First-principles data

Mg₂NiIrAs₂ (Ibam) was studied in r²SCAN, where its plasma frequency ω_p equals 2.74 eV, its rms Fermi velocity ⟨v_F²⟩^(1/2) equals 3.60 ×10⁵ m/s, its figure of merit ρ_0λ equals 26.0 ×10⁻¹⁶ Ω m², its min. plasma freq. equals 2.55 eV, its largest principal value of ω_p equals 2.84 eV and its ρ × λ (best axis) equals 22.1 ×10⁻¹⁶ Ω m².

Within r²SCAN, Ta₃V₂W₃ (Immm) is found to have a shear modulus μ of 87.0 GPa, a Young modulus of 231 GPa, a negative ratio of transverse to axial strain of 0.33, a mass density of 15.5 g/cm^3, a hydrostatic bulk modulus of 224 GPa and a Ranganathan–Ostoja-Starzewski anisotropy index of 0.09.

Within r²SCAN, CaRuAs₂ (P4/nmm) is found to have a λ at the reflectance dip of 460 nm and a reflectance at the dip of 42 %.

β-BaZrF₆ was studied in r²SCAN, where its Pugh ratio (K/G) equals 2.37, its compressional wave velocity equals 4.60 km/s, its speed of sound (transverse waves) equals 2.39 km/s, its Debye velocity equals 2.67 km/s, its Debye temperature θ_D equals 323 K and its glass limit of κ_lat equals 0.86 W/m·K.

YbFe(OH)₂Cl₂ (Cm) was studied in r2SCAN+U+rVV10, where its size of the spin moment per iron atom with spin-orbit interaction included equals 3.43 μ_B and its spin contribution to the total magnetic moment with SOC equals 3.95 μB per formula unit.

Within r²SCAN, Ni₃RhIr (P1̄) is found to have a μ_Rh of 0.65 μ_B and a μ_Ir of 0.56 μ_B.

C₂₁H₁₆ClNO (P1̄) was studied in r2SCAN+rVV10, where its size of the N NMR quadrupolar coupling C_Q equals 3.31 MHz, its highest N NQR frequency equals 2.95 MHz, its EFG tensor eigenvalue V_zz for Cl equals 35.3 ×10²¹ V/m², its electric field gradient asymmetry η at the chlorine nucleus equals 0.13, its size of the Cl NMR quadrupolar coupling C_Q equals 69.7 MHz and its highest Cl NQR frequency equals 35.0 MHz.

Sc2Co3Ga5 (Ibam) was studied in r²SCAN, where its average Sc Bader charge equals 1.58 e, its average Co Bader charge equals -0.66 e and its average Ga Bader charge equals -0.24 e.

Sm3Au3Sb4 (I-43d) was studied in r2SCAN+rVV10, where its bulk elastic modulus equals 89 GPa.

Within r2SCAN+rVV10, C4H10Cl4NbS2 (P21) is found to have an E_form of -0.52 eV atom⁻¹.

Within r²SCAN, Y₃Ni₂Zn (P4/mmm) is found to have an average Y Bader charge of 1.49 e, an average Ni Bader charge of -1.59 e and an average Zn Bader charge of -1.27 e.

Within r2SCAN+rVV10 shifted to the HSE06 gap, Ag₂ScGaSe₄ (I4̄) is found to have a long-wavelength refractive index of 2.57, an electronic dielectric constant of 6.61, a real refractive index (589 nm) of 2.84, a birefringence Δn at long wavelengths of 0.008, a 589 nm birefringence of 0.018 and an energy at which direct absorption first reaches 1 per micrometre of 2.58 eV.